DFT results

HSE06 hybrid DFT gives a neutral missing Pt atom (v(Pt)) (site 1 of 3) in Sr2Pt4AlGe3 [P-4m2] (supercell size: 30 atoms) a density of states within about 0.4 eV of the Fermi energy of 0.406 states/eV per atom.

r2SCAN meta-GGA predicts that F incorporated on the O sublattice (F(O)) (next to 1 Fe and 1 Mn) in Sr3MnFeO7 [I4mm] (site fraction 1/28) has a density of states within about 0.4 eV of the Fermi energy of 0.112 states/eV per atom and a largest on-site spin moment of 3.612 μB.

r2SCAN meta-GGA predicts that Pd substituting for Pt (site 3 of 3) in RhPt5 [P4/mmm] (1 in 45) has a density of states within about 0.4 eV of the Fermi energy of 1.469 states/eV per atom.

HSE06 hybrid DFT gives In incorporated on the Pt sublattice (In(Pt)) in orthorhombic platinum silicide (site fraction 1/16) a density of states within about 0.4 eV of the Fermi energy of 0.208 states/eV per atom.

r2SCAN meta-GGA gives V3MoRu12 [Imm2] (remark: doubtful: the cells may differ in a second way, such as a distortion that only some of them made, so their differences needn't come from the stated change) a density of states within about 0.4 eV of the Fermi energy of 1.051 states/eV per atom and a ΔE_mix vs. P63/mmc VRu3 and P63/mmc MoRu3 of 3.031 meV per atom.

WC predicts that a neutral Hf interstitial (Hf(i)) in BaHfAs2 [P63/mmc] (supercell size: 32 atoms) has a density of states within about 0.4 eV of the Fermi energy of 0.302 states/eV per atom.

r2SCAN+D3(BJ)-ATM predicts that Zr incorporated on the La sublattice (Zr(La)) in Ba3Mg4La [P4/mmm] (site fraction 1/4) has a density of states within about 0.4 eV of the Fermi energy of 0.921 states/eV per atom.

HSE06 hybrid DFT predicts that a neutral Al-on-Nb antisite (Al(Nb)) in NbAuAl2 [P4/mmm] (supercell size: 32 atoms) has a density of states within about 0.4 eV of the Fermi energy of 0.315 states/eV per atom.

DFT-LDA gives V2Pt9Ga [P4/mmm] a density of states within about 0.4 eV of the Fermi energy of 0.910 states/eV per atom, a spin polarisation near the Fermi level of 41.86 % and a largest on-site spin moment of 0.942 μB.

DFT (PBEsol) predicts that a neutral missing C atom (v(C)) in Nb3CN2 [P-6m2] (supercell size: 48 atoms) has a density of states within about 0.4 eV of the Fermi energy of 0.373 states/eV per atom.

HSE06 hybrid DFT predicts that UAuCu4 [F-43m] (remark: not the ground state) has a density of states within about 0.4 eV of the Fermi energy of 0.774 states/eV per atom, a spin polarisation near the Fermi level of 50.11 % and a largest on-site spin moment of 2.061 μB.

AM05 predicts that Hg incorporated on the Zn sublattice (Hg(Zn)) (site 3 of 3) in Ba4PdZn3 [Pmm2] (site fraction 1/12) has a density of states within about 0.4 eV of the Fermi energy of 0.729 states/eV per atom.

DFT-LDA predicts that a neutral Ti vacancy (14-fold site) in Ti6V7 [R-3m] (52-atom cell) has a density of states within about 0.4 eV of the Fermi energy of 1.776 states/eV per atom.

r2SCAN meta-GGA gives Cu substituting for Au in TiCo4Au [F-43m] (1 in 4) (remark: doubtful) a density of states within about 0.4 eV of the Fermi energy of 0.949 states/eV per atom, a spin polarisation near the Fermi level of -52.91 % and a largest on-site spin moment of 1.753 μB.

HISS gives Al incorporated on the Ge sublattice (Al(Ge)) in LaPtGeSi [P21/m] (site fraction 1/8) a density of states within about 0.4 eV of the Fermi energy of 0.287 states/eV per atom.

DFT (PBEsol) predicts that a neutral Co-on-Rh antisite (Co(Rh)) in RhCo3N [Pm-3m] (supercell size: 40 atoms) has a density of states within about 0.4 eV of the Fermi energy of 1.207 states/eV per atom, a spin polarisation near the Fermi level of -51.72 %, a M_tot per cell of 46.54 μB and a largest on-site spin moment of 2.010 μB.

DFT (PBEsol) predicts that In incorporated on the Al sublattice (In(Al)) in LaYAgAl [P4mm] (site fraction 1/8) has a density of states within about 0.4 eV of the Fermi energy of 0.749 states/eV per atom.

HSE06 hybrid DFT gives ScCoNiGa [F-43m] a density of states within about 0.4 eV of the Fermi energy of 0.307 states/eV per atom, a spin polarisation near the Fermi level of 26.19 % and a largest on-site spin moment of 1.596 μB.

optB88-vdW predicts that a neutral Sr-on-Nb antisite in Sr3Nb4O12 [Im-3] (38-atom cell) has a density of states within about 0.4 eV of the Fermi energy of 0.083 states/eV per atom.

HSE06 hybrid DFT gives Bi incorporated on the Ge sublattice (Bi(Ge)) in L12 Ni3Ge (site fraction 1/8) a density of states within about 0.4 eV of the Fermi energy of 0.324 states/eV per atom.

DFT (PBEsol) predicts that a neutral Pd vacancy (site 1 of 6) in Pd15AuIn4 [P4/mmm] (40-atom cell) has a density of states within about 0.4 eV of the Fermi energy of 0.789 states/eV per atom.

r2SCAN meta-GGA gives Be incorporated on the Sn sublattice (Be(Sn)) in L12 Pt3Sn [Pm-3m] (site fraction 1/8) a density of states within about 0.4 eV of the Fermi energy of 0.391 states/eV per atom.

DFT (PBEsol) gives CaSn2Bi2 [Cmcm] a density of states within about 0.4 eV of the Fermi energy of 0.460 states/eV per atom.

DFT (PBEsol) predicts that VMo2NbO8 [Cmmm] (remark: not the ground state) has a density of states within about 0.4 eV of the Fermi energy of 0.422 states/eV per atom, a spin polarisation near the Fermi level of 3.99 % and a largest on-site spin moment of 0.804 μB.